{"compound": "ZrIrSi(010) surface", "space_group": "Pnma", "system": "sites: 2", "method": "the study of adsorption in the RPA (on RPBE's orbitals and structures)", "RPA energy of CO bound to a single surface atom minus that at its lowest-energy other site [eV]": 0.17}
{"compound": "CaAg(010) surface", "space_group": "Cmcm", "system": "sites: 2", "method": "the study of adsorption in the RPA (on RPBE's orbitals and structures)", "RPA energy of CO bound to a single surface atom minus that at its lowest-energy other site [eV]": 0.01}
{"compound": "NiBi(010) surface", "space_group": "Cmcm", "method": "the study of adsorption in the RPA (on RPBE's orbitals and structures)", "RPA energy of CO bound to a single surface atom minus that at its lowest-energy other site [eV]": -0.68, "RPA energy of H at the top site relative to its most stable non-top site [eV]": -0.05}
{"compound": "Mg2Rh2Hg", "space_group": "Cmcm", "system": "(010) surface, sites: 2", "method": "the study of adsorption in the RPA (on RPBE's orbitals and structures)", "RPA energy of CO bound to a single surface atom minus that at its lowest-energy other site [eV]": 0.49}
{"compound": "ZrTaGa4", "space_group": "C2/m", "system": "(11-1) surface, sites: 2", "method": "the study of adsorption in the RPA (on RPBE's orbitals and structures)", "RPA energy of CO bound to a single surface atom minus that at its lowest-energy other site [eV]": 0.03}
{"compound": "TiRh3Al2", "space_group": "C2/m", "system": "(100) surface, sites: 2", "method": "the study of adsorption in the RPA (on RPBE's orbitals and structures)", "RPA energy of CO bound to a single surface atom minus that at its lowest-energy other site [eV]": -0.13}